DFT results

crystal & symmetry & system & method & remark & result & lab value \\
\hline
face-centered cubic Pt(001) slab & - & 9.9 Å thick & DFT (r2SCAN) & - & electron work function 5.72 eV & Pt (fcc (A1), Fm-3m): work function 5.3 eV (thermionic) \\
Ti₃CoPd₂Ge₃(010) slab & Amm2 & 11.5 Å thick & DFT (r2SCAN) & - & electron work function 3.86 eV & - \\
ScZrCu₂ & P4/mmm & - & DFT (PBEsol) & - & E_f -0.19 eV per atom & - \\
TiMoN₂(11-20) slab & P-6m2 & 5.8 Å thick & DFT (PBE) & - & γ_surf 2.05 J m-2 & - \\
BiSbSe3 & R3m & sheet, 1 layer & PBE+D3(BJ) & - & E_f -0.26 eV per atom & - \\
InGaSe₂ & P3m1 & 2D sheet, number of layers: 1 & PBE+D3(BJ) & - & E_f -0.43 eV per atom & - \\
Rb₂SiBrI₅(100) slab & I4mm & 15.8 Å thick & DFT (r2SCAN) & - & γ_surf 0.09 J m-2 & - \\
ScInAl₂N₄(11-20) slab & P3m1 & 8.3 Å thick & B3LYP & - & computed Eg (direct) 2.836 eV & - \\
AlBN₂ & Cm & - & DFT (r2SCAN) & - & computed largest gap near EF 3.579 eV; computed gap between the highest occupied and lowest unoccupied levels 3.579 eV & - \\
YSc₂In₃N₆(100) slab & C2/m & 13.9 Å thick & DFT (PBEsol) & - & ionisation energy 4.40 eV & - \\
α-CdP₂(010) slab & - & 5.5 Å thick & DFT (r2SCAN) & - & γ_surf 0.75 J m-2 & - \\
PtCuSn2 & Pnnm & (010) surface, 14.1 Å film & DFT (PBE) & doubtful: it includes the strain energy of another functional's geometry & γ_surf 0.90 J m-2 & - \\
W₂V₂S₅Te₃ & Cm & neutral Va(V) center (site 2 of 2), 24-atom supercell & PBE+D3(BJ) & - & D(E) averaged from about 0.4 eV below to about 0.4 eV above EF 0.517 states/eV per atom & - \\
AlIn₃PAs₂Sb & Pm & - & MACE-MPA-0 (machine-learned potential) & - & cell volume per atom 28.5 A^3/atom & - \\
In6N5P & P3m1 & Sn substituting for In (site 2 of 6), 1 in 24 & DFT (r2SCAN) & - & D(E) averaged from about 0.4 eV below to about 0.4 eV above EF 0.072 states/eV per atom & - \\
Ge₃Sn(010) slab & P2₁/m & hydrogen-terminated film, 4.1 Å thick & DFT (r2SCAN) & - & ionisation energy 5.52 eV & - \\